DFT results

With r²SCAN, we obtain for Heusler TiMnCo2 a magnetic moment of 1.25 μB per atom. With r²SCAN, we obtain for hexagonal Ag1 Pt1 (P-6m2) a formation energy of -0.07 eV per atom. Calculations on monoclinic Cu2 K4 S1 Te2 (C2/c) with r2SCANh yield a magnetic moment of 0.00 μB per atom. With r2SCAN+rVV10, we obtain for tetragonal As4 Si1 Sn1 Zn2 (I-4) a formation energy of -0.25 eV per atom. With r2SCAN+rVV10, we obtain for cubic Al6 As4 Be1 Se4 (F-43m) a volume of 22.5 Å³ per atom. Calculations on a (100) slab of monoclinic B1 N1 Ti3 (C2/m) with r²SCAN yield a work function of 3.68 eV. With G0W0 with spin-orbit coupling, we obtain for orthorhombic Se1 Si1 Zn1 (Pmn21) a calculated band gap of 2.38 eV. With HSE, we obtain for rhombohedral Na1 O6 Sb1 Sr3 (R-3c) a calculated band gap of 4.82 eV.